Ca2LuNbO6 (P21/c) by r2SCAN → atomic volume 12.8 Å³/atom
hexagonal GdAu₂Zn₃ (P6/mmm) by r2SCAN → atomic volume 18.1 Å³/atom